Calculated properties

1. HfO2(-111) (monoclinic, clean surface), one impact of a neutral 25 eV Xe atom, θ = 0°, aim point 0.1 Å from the topmost Hf atom, impact parameters 1.69 Å to O at the top and 0.10 Å to Hf at 0.9 Å below the top, T = 0 K, at peak force on the projectile: r2SCAN molecular dynamics (remark: the total energy wasn't well conserved; one trajectory, not a mean) projectile's kinetic energy 3.26 eV
2. SiO2(101) (α-cristobalite) with a surface F density of 4.9 nm⁻², one impact of a neutral 25 eV Ar atom, incident along the surface normal, aim point 0.1 Å from the topmost Si, trajectory 0.72 Å from F (1.3 Å above the top) and 0.10 Å from Si (0.1 Å below the top), T = 0 K, depth measured down from the topmost host atom (negative above): r2SCAN molecular dynamics (remark: one trajectory, not a mean) E_kin,proj(t = 68.2 fs) 1.63 eV, E_kin,proj(t = 111.5 fs) 1.88 eV, E_kin,proj(t = 155.4 fs) 1.77 eV, E_kin,proj(t = 176.4 fs) 1.82 eV, E_kin,proj(t = 219.1 fs) 1.85 eV
3. Si(100)-(2×1), with one Cl on each dimer atom, one impact of a neutral 5 eV F atom, incident along the normal, on a line that passes 1.91 Å from Si 1.2 Å below the top and 0.14 Å from Si 2.5 Å below the top, slab at 0 K, depths below the host's highest atom, negative above it: r2SCAN molecular dynamics (remark: the total energy wasn't well conserved; one trajectory, not a mean) E_kin,proj(t = 50.4 fs) 7.29 eV, E_kin,proj(t = 57.8 fs) 6.74 eV, E_kin,proj(t = 68.1 fs) 0.78 eV, E_kin,proj(t = 137.7 fs) 0.21 eV, E_kin,proj(t = 179.2 fs) 0.03 eV, E_kin,proj(t = 262.7 fs) 0.04 eV
4. bare TiN(100), one impact of a neutral 25 eV Kr atom, incident along the normal, aimed at a point 0.1 Å from the highest Ti atom, on a line that passes 0.10 Å from Ti 0.2 Å below the top and 0.10 Å from N 2.2 Å below the top, slab at 0 K, depths below the host's highest atom, negative above it: r2SCAN molecular dynamics (remark: one trajectory, not a mean) E_kin,proj(t = 1.3 fs) 25.03 eV, E_kin,proj(t = 9.8 fs) 25.03 eV, E_kin,proj(t = 18.4 fs) 25.00 eV, E_kin,proj(t = 27 fs) 24.25 eV, E_kin,proj(t = 36.1 fs) 16.78 eV, E_kin,proj(t = 40.5 fs) 8.74 eV
5. Cu(111) without adsorbates, one impact of a neutral 25 eV O atom, normal impact, aim point at in-plane distances of 0.71 and 1.90 Å from two outermost-layer Cu atoms, sample at 0 K, depths referenced to the topmost host atom, negative outward: r2SCAN molecular dynamics (remark: the total energy wasn't well conserved; one trajectory, not a mean) E_kin,proj(t = 0.5 fs) 24.83 eV, E_kin,proj(t = 4.1 fs) 26.07 eV, E_kin,proj(t = 7.6 fs) 27.70 eV, E_kin,proj(t = 11.3 fs) 16.89 eV, E_kin,proj(t = 12.6 fs) 11.82 eV, E_kin,proj(t = 16.1 fs) 17.77 eV
6. (2×1)-O phase on Mo(110), with half a monolayer of O in threefold hollow sites, one impact of a neutral 50 eV Ar atom, incident at 55° from the normal, on a line that passes 1.28 Å from O 1.1 Å above the top and 1.56 Å from Mo at the top, slab at 0 K, depths below the host's highest atom, negative above it: r2SCAN molecular dynamics (remark: one trajectory, not a mean) E_kin,proj(t = 26.8 fs) 39.55 eV, E_kin,proj(t = 31.5 fs) 39.34 eV, E_kin,proj(t = 50.7 fs) 30.50 eV, E_kin,proj(t = 61.7 fs) 22.01 eV, E_kin,proj(t = 80.2 fs) 24.41 eV, E_kin,proj(t = 104 fs) 24.74 eV
7. GaN(0001) carrying 3 Cl per 4 outermost Ga, one impact of a neutral 50 eV Ar atom, incident along the normal, on a line that passes 1.65 Å from Cl 1.8 Å above the top and 1.91 Å from Cl 1.8 Å above the top, slab at 0 K, at the moment of the greatest force on the projectile: r2SCAN molecular dynamics (remark: the total energy wasn't well conserved; one trajectory, not a mean) projectile's kinetic energy 7.09 eV